Calculated properties

Compound, Space group, Case, Method, Remark, Result
TaIr, Pmma, "Mn substituting for Ir (site 1 of 2), 1/12 substitution", r2SCAN-L, -, density of states within about 0.4 eV of the Fermi level 0.816 states/eV per atom
Au3Cu5Sn8, P-3m1, "neutral Sn vacancy (site 4 of 4), 48-atom cell", r2SCAN, -, density of states within about 0.4 eV of the Fermi level 0.333 states/eV per atom
ZrV2Ga4, I4/mmm, "Ta substituting for Zr, 1 in 4", HLE17, -, density of states within about 0.4 eV of the Fermi level 0.571 states/eV per atom
NbPd2Al, P4/mmm, "neutral Nb antisite on the Pd site, 32 atoms/cell", HISS, -, density of states within about 0.4 eV of the Fermi level 0.475 states/eV per atom
LuB2C, Pbam, "neutral C-on-B antisite (next to 2 B and 1 C), 32-atom cell", r2SCAN+SOC, -, density of states within about 0.4 eV of the Fermi level 0.177 states/eV per atom
CeNi2, Fd-3m, "Pt substituting for Ni, 1 in 16", LDA, -, density of states within about 0.4 eV of the Fermi level 2.359 states/eV per atom
CaPtSn, P31m, -, r2SCAN+SOC, -, density of states within about 0.4 eV of the Fermi level 0.434 states/eV per atom
InAlS2, C2/m, "I substituting for S (2-fold site), 1/16 substitution", PBEsol, -, density of states within about 0.4 eV of the Fermi level 0.056 states/eV per atom
WPd4, R-3m, "neutral C interstitial, 35-atom cell", HSE12s, -, density of states within about 0.4 eV of the Fermi level 0.685 states/eV per atom
NbFe2, Fd-3m, "Cu substituting for Fe, 1/16 substitution", PBEsol, -, density of states within about 0.4 eV of the Fermi level 1.280 states/eV per atom; spin polarisation near the Fermi level -1.35 %; largest spin moment on one atom 1.189 μB
cubic antiperovskite copper palladium nitride, -, "P substituting for N, 1/7 substitution", HSE06, "doubtful: the k-points may have missed a band edge, or a crossing of bands", density of states within about 0.4 eV of the Fermi level 0.060 states/eV per atom
Hf5Fe4Al, P4/mmm, "Zr substituting for Hf (site 1 of 3), 1 in 20", rMS-RPBEl, -, density of states within about 0.4 eV of the Fermi level 0.497 states/eV per atom; spin polarisation near the Fermi level 36.62 %; net spin moment of the cell 4.24 μB; largest spin moment on one atom 0.952 μB
Ba2SrCa, P4/mmm, "La substituting for Sr, 1/8 substitution", r2SCAN, -, density of states within about 0.4 eV of the Fermi level 1.491 states/eV per atom
alpha-TiPt, -, "Zr substituting for Ti, 6.25% Zr-doped", TM, -, density of states within about 0.4 eV of the Fermi level 0.963 states/eV per atom
ScFe5Ga7, Cm, "neutral Sc antisite on the Ga site (next to 5 Fe, 5 Ga and 2 Sc), 26 atoms/cell", LDA, -, density of states within about 0.4 eV of the Fermi level 0.629 states/eV per atom; spin polarisation near the Fermi level -18.68 %; net spin moment of the cell 17.98 μB; largest spin moment on one atom 2.364 μB
In3Bi3Se8, R-3m, -, HSE06, -, density of states within about 0.4 eV of the Fermi level 0.205 states/eV per atom
ZrPdAl5, P4/mmm, "Ni substituting for Al (11-fold site), 1/20 substitution", vdW-DF-cx, -, density of states within about 0.4 eV of the Fermi level 0.326 states/eV per atom
Ta4WSe10, -, 2D slab, PBEsol, -, density of states within about 0.4 eV of the Fermi level 0.492 states/eV per atom
ZrPtIn5, P4/mmm, "Al substituting for In (11-fold site), 1/20 substitution", HSE06, -, density of states within about 0.4 eV of the Fermi level 0.358 states/eV per atom
WS2 (tungsten disulfide), R-3m, -, GFN1-xTB (tight binding), -, density of states within about 0.4 eV of the Fermi level 0.429 states/eV per atom
Hf5Co2Sb, Fmmm, "neutral missing Sb atom, 32 atoms/cell", PBEsol, doubtful: it relaxed to a cell whose proportions differ from the given one's by over 8%, density of states within about 0.4 eV of the Fermi level 1.143 states/eV per atom
Ba8CuGa2, C2/m, -, BEEF-vdW, -, density of states within about 0.4 eV of the Fermi level 1.087 states/eV per atom
MgPt6Ga, P4/mmm, "Cu substituting for Pt (next to 4 Mg and 8 Pt), 1/24 substitution", PBEsol, -, density of states within about 0.4 eV of the Fermi level 0.648 states/eV per atom
TaMo3Se7Te, P3m1, -, HSE06+D3(BJ), -, density of states within about 0.4 eV of the Fermi level 0.177 states/eV per atom